{"formula": "Mg₃HfSn₄I₁₈", "sg": "#5", "case": "(2 0 -1)-oriented surface", "xc": "DFT (r2SCAN)", "surface energy [J/m2]": 0.06}
{"formula": "Sc₄HfSiO₄(AsO₄)₄", "sg": "#74", "xc": "DFT (r2SCAN)", "shear modulus [GPa]": 83, "Young's modulus [GPa]": 216}
{"formula": "Hf₅NbC₅", "sg": "#12", "case": "(0 1 0)-oriented surface", "xc": "DFT (r2SCAN)", "surface energy [J/m2]": 1.73}
{"formula": "NaLi₄Mg₄Zn₆Al₅Te₂₀", "sg": "#82", "case": "(1 0 1)-oriented surface", "xc": "DFT (r2SCAN)", "remark": "may be polar", "surface energy [J/m2]": 0.46}
{"formula": "CsRbNi₁₂In₁₄", "sg": "#164", "xc": "r²SCAN+rVV10", "net moment [μB/atom]": 0.00}
{"formula": "Ge₆Ir₄Te₃Se₃", "sg": "#148", "xc": "r²SCAN+rVV10", "density [g/cm³]": 8.90, "energy above competing phases [meV/atom]": 18, "cohesive energy [eV/atom]": 4.81}
{"formula": "KSc₄As₃Te₂", "sg": "#166", "xc": "DFT (r2SCAN)", "volume [Å³/atom]": 24.6}
{"formula": "NaBa₄Y₃H₆O₆", "sg": "#14", "xc": "r²SCAN+U ΔSCF, scaled to measurement", "estimated energy of Ce³⁺'s lowest 4f-5d absorption [eV]": 1.49}
{"formula": "monoclinic Gd₂O₃", "observed": "shear modulus = 58 GPa (monoclinic, polycrystal, 293 K, zero porosity, read from graph), Young's modulus = 150 GPa (monoclinic, polycrystal, 293 K, zero porosity, read from graph)", "xc": "DFT (r2SCAN)", "shear modulus [GPa]": 62, "Young's modulus [GPa]": 162}
{"formula": "Sc₃NiPd₂", "sg": "#123", "case": "neutral scandium vacancy (V_{Sc})", "xc": "DFT (r2SCAN)", "change of the net moment by a vacancy [μB]": 0.00}
{"formula": "NbNi", "sg": "#166", "xc": "r²SCAN, from the Fermi surface", "mean plasma frequency [eV]": 2.05}
{"formula": "MgTiTeO₆", "sg": "#149", "xc": "DFT (r2SCAN)", "net moment [μB/atom]": 0.00}
{"formula": "MnCdZn₁₄Ge₁₆As₂₄P₈", "sg": "#1", "xc": "DFT (r2SCAN)", "largest atomic moment [μB]": 4.04}
{"formula": "Sr₃Zn₂Sc₂As₂O₅", "sg": "#139", "xc": "the study of doping limits (r²SCAN, against HSE06's band edges)", "p-type doping limit above the valence-band top [eV]": -0.40, "n-type doping limit below the conduction-band bottom [eV]": 0.42}
{"formula": "ZnSc₃InGa₄TiO₁₅", "sg": "#5", "xc": "DD-RSH-CAM with spin-orbit coupling", "computed band gap [eV]": 5.68}
{"formula": "Sr₇Cu₁₆SnO₂₄", "sg": "#25", "xc": "r²SCAN+U", "largest atomic moment [μB]": 0.59, "magnetisation [T]": 0.00}
{"formula": "Gd₂RuO₆", "sg": "#147", "case": "(02-21)-oriented surface", "xc": "DFT (r2SCAN)", "remark": "perhaps lowered by a distortion", "surface energy [J/m2]": 0.84}
{"formula": "NiCoCrNbO6", "sg": "R3", "xc": "r²SCAN+rVV10", "shear modulus [GPa]": 87, "Young's modulus [GPa]": 232}
{"formula": "Y12Hf15N28", "sg": "R-3m", "xc": "DFT (PBEsol)", "density [g/cm³]": 9.96, "energy above competing phases [meV/atom]": 25, "states at Fermi level [per eV per atom]": 0.19}
{"formula": "K₂LiAlAs₂", "sg": "#115", "xc": "r²SCAN+rVV10", "energy of formation [eV/atom]": -0.75}
{"formula": "CaTbGaTe₄", "sg": "#62", "case": "(1 0 1)-oriented surface", "xc": "r²SCAN+rVV10", "remark": "4f levels left out", "ionization energy [eV]": 5.18}
{"formula": "RbSc4S6", "sg": "P2/m", "xc": "DFT (r2SCAN)", "volume [Å³/atom]": 23.9}
{"formula": "Na₅VWSe₈", "sg": "#5", "xc": "hybrid DFT (HSE06)", "computed least direct gap [eV]": 1.48}
{"formula": "ErHfN₂", "sg": "#194", "case": "neutral nitrogen vacancy (V_{N})", "xc": "DFT (r2SCAN)", "remark": "4f moments left out", "change of the net moment by a vacancy [μB]": -2.39}